First-principles data

When the (100) facet of AgCuZn2 intermetallic (#119) (film 3.7 angstroms in thickness) is calculated with DFT (PBEsol) (remark: doubtful), the density of states within about 0.2 eV of the Fermi level is 0.438 states/eV per atom.
We ran DFT (r2SCAN) on the Vac_V^× defect in vanadium nitride (V3N2) (#167) (40-atom supercell, V-rich conditions) and found that its formation energy is 2.14 eV.
We ran PET-OMat-S (machine-learned potential) on the (11-20) facet of MnSrTeO6 (#149) (film 5.1 angstroms in thickness) and found that its surface energy is 1.00 J/m².
When Pd2Au6Al intermetallic (#12) is calculated with PET-OMat-S (machine-learned potential), the volume is 17.0 Å³ per atom.
We ran PET-OMAD-S (machine-learned potential) on In8As3Sb5 (#2) and found that its bulk modulus is 55 GPa.
When the Pt_Cu defect in Pd5CuIn2 intermetallic (#55) (substitution level 1/4) is calculated with SG4 (remark: doubtful: it includes the strain energy of another functional's geometry), the substitution energy is 0.17 eV.
When Cs2SiH6 (P-3m1) is calculated with DFT (r2SCAN), the hole mass (harmonic mean over directions) is 1.456 m_e.
When NbZrNO3 (#4) is calculated with hybrid DFT (HSE06), the calculated band gap is 3.77 eV.
We ran N12 on the V_Cs^× defect in cesium calcium selenide (Cs2CaSe2) (#15) (supercell of 30 atoms) (remark: doubtful) and found that its net spin moment of the cell is 0.111 μB and its largest spin moment on one atom is 0.039 μB.
When the (110) facet of C1b MnNiSb (film 8.2 angstroms in thickness) is calculated with DFT (PBEsol), the net magnetic moment is 1.33 μB per atom.
When the (100) facet of MoKPO5Cl (#129) (film 12.9 angstroms in thickness) is calculated with DFT-LDA (remark: doubtful: it includes the strain energy of another functional's geometry), the surface energy is 0.52 J/m².
We ran hybrid DFT (HSE06) on cesium potassium nickel oxide (Cs3KNiO4) (#8) and found that its largest spin moment on one atom is 1.014 μB and its energy of mixing from Cs4NiO4 and K4NiO4 in the C2/m structure is 6.178 meV/atom.
We ran MS-PBEl on BaCa2Au2 intermetallic (#139) and found that its density of states within about 0.2 eV of the Fermi level is 0.596 states/eV per atom.
When the In_Sn defect (site 2 of 3) in Pd5Sn7 intermetallic (#107) (substitution level 1/21) is calculated with HSEsol, the density of states within about 0.4 eV of the Fermi level is 0.273 states/eV per atom.
We ran DFT (r2SCAN) on YScPd2 intermetallic (#123) and found that its lattice constant a is 3.366 Å, its lattice constant c is 6.933 Å, its density is 7.329 g/cm³, its mean distance to the nearest neighbour is 2.899 Å and its shortest distance between two atoms is 2.850 Å.
We ran DFT (PBEsol) on the (10-10) facet of zirconium nitride (Zr2N) (#164) (film 11.3 angstroms in thickness) and found that its density of states within about 0.2 eV of the Fermi level is 1.093 states/eV per atom.
We ran DFT (PBEsol) on Hg2Cd2SeTe3 (#115) and found that its elastic constant C33 is 53.48 GPa, its elastic constant C44 is 20.19 GPa and its Poisson's ratio (Hill average) is 0.356.
We ran optPBE-vdW on the V_Pd^× defect (next to 1 Al, 7 Au and 5 Pd) in Pd6Au5Al intermetallic (#71) (24-atom cell, μi = μi(pure element)) (remark: doubtful: it includes the strain energy of another functional's geometry) and found that its formation energy is 0.62 eV.
We ran DFT (PBEsol) on the (11-20) facet of vanadium cobalt silicide (VCoSi) (#166) (film 7.5 angstroms in thickness) and found that its surface energy is 2.25 J/m².
We ran DFT (r2SCAN) on the (001) facet of Ir2Pt intermetallic (#63) (film 9.6 angstroms in thickness) and found that its surface energy is 2.74 J/m².
We ran DFT (PBEsol) on yttrium scandium arsenide (Y4ScAs5) (#87) and found that its bulk modulus is 84 GPa.
We ran DFT (PBEsol) on the (010) facet of tantalum nickel phosphide (TaNiP) (#62) (film 5.3 angstroms in thickness) and found that its density of states within about 0.2 eV of the Fermi level is 0.870 states/eV per atom.
When the (10-10) facet of barium tantalum selenide (BaTaSe3) (#194) (film 18.4 angstroms in thickness) is calculated with GAM, the work function is 3.10 eV.
When the (100) surface of Mg2SnSiP4 (I-4) (8.7 Å film) is calculated with DFT (PBEsol), the surface energy is 0.98 J/m².